## diamond (C), substitutional N atom, in its lowest form at each charge
r2SCAN results
relaxation volume (charge 0): 1.6 Å³
slope of the formation energy with tensile biaxial strain in the (001) plane (charge 0): -79 meV/%
slope of the formation energy with tensile strain under uniaxial stress along [110] (charge 0, minimum over orientations): -119 meV/%
slope of the formation energy with tensile strain under uniaxial stress along [110] (charge 0, maximum over orientations): 41 meV/%

## α-quartz SiO<sub>2</sub>, pair made of P incorporated on the Si sublattice and a Si-site vacancy, charge -3, C1 symmetry
PBEsol at r²SCAN's lattice results
remark: further local modes may be missing
bond length P-O (the shortest at the defect): 1.460 Å

## N on O's site in amorphous Ga-Zn oxide (Ga:Zn = 5:1), at an O site originally bonded to Ga at 1.82 Å, Ga at 1.84 Å, Ga at 1.95 Å
DD-PBE0 results
remark: a learned potential made the glass; not checked against measurements, and a related check on crystals missed; a single hole may be bound too weakly; one site in one model; may include the glass's own relaxation; includes a lasting rearrangement of the glass
transition level below conduction band (+1/0): 1.03 eV
transition level above valence band (+1/0): 3.62 eV

## gaseous GaCl2(OSiMe3)⁺, doublet, cation of: dichloro(trimethylsiloxo)gallium
ωB97X-D3(BJ) results
Hirshfeld spin population on the trimethylsiloxo ligand: 1

## amorphous 1:3:2 indium-gallium-zinc oxide, Ga atom (neighbours O at 1.81, 1.81, 1.85 and 1.94 Å; nearest metal Ga at 2.99 Å; 1.97 Å from the defect) at an O vacancy (charge +2; the missing O was bonded to 2 In and 1 Ga; nearest metals Ga at 2.0 Å, Ga at 2.4 Å, In at 2.4 Å, In at 3.0 Å and Ga at 3.0 Å)
r²SCAN ΔSCF results
remark: not checked against measurements; a learned potential made the glass; includes a lasting rearrangement of the glass; without the cell's charged background, about 0.2 eV higher per unit of positive charge
core-level Ga 2p binding-energy shift (relative to its element's mean in the defect-free film): 0.69 eV

## BH2Cl adsorbed on Rh(111)
rev-vdW-DF2 results
remark: some starts fell apart, so it may be short-lived
zero-point energy change on adsorption: -0.03 eV
net Bader charge on the adsorbate: -0.09 e
work function change on adsorption (one adsorbate per 1.01 nm²): -0.17 eV
highest harmonic wavenumber of the adsorbate: 1694 cm-1

## gas-phase formation of MoO(OOH)Cl<sub>3</sub> and HCl from MoOCl<sub>4</sub> and H<sub>2</sub>O<sub>2</sub> by protonolysis
PBE0-D3(BJ)//ωB97X-D3(BJ) results
remark: the same calculation in ωB97M-V missed its lab check on activation energies
activation enthalpy at 298 K (from separated reactants, singlet path): 17.7 kJ/mol

## the gas-phase ion-pair formation e⁻ + BF2(NH2) → BF(NH2)⁺ + F⁻ + e⁻
CCSD(T)//ωB97X-D3(BJ) results
remark: not checked against measurements
thermochemical threshold energy at 0 K: 11.17 eV